DFT results

clean (0001) surface of cobalt, surface Co atom (bonded to 9 Co, and to O of the adsorbate; 0.1 Å above the adsorbate-free surface's top heavy atom; one of 3 alike) beside reacted MoO2Cl2 (split into ClMoO2 (on Co) and Cl (on Co)), coverage 1.19 per nm² by PBEsol ΔSCF on r2SCAN+rVV10 geometries (remark: its lab check passed, but had no case like this; other products may be lower; about the mean of a spin-split line) => core-level Co 2p3/2 binding-energy shift (relative to the substrate's own line) -0.24 eV
clean Si-Co-Si trilayer-terminated CoSi2(111), surface Co atom (bonded to 7 Si, and to O of the adsorbate; 0.5 Å below the adsorbate-free surface's top heavy atom; one of 2 alike) beside intact adsorbed O3, coverage 0.91 per nm² by r2SCAN ΔSCF on r2SCAN+rVV10 geometries (remark: its lab check passed, but had no case like this; at best metastable, as a reacted form is lower) => core-level Co 2p3/2 binding-energy shift (relative to the substrate's own line) -0.23 eV, initial-state part of the Co 2p3/2 shift (relative to the substrate's own line) 0.01 eV, final-state (screening) part of the Co 2p3/2 shift (relative to the substrate's own line) -0.24 eV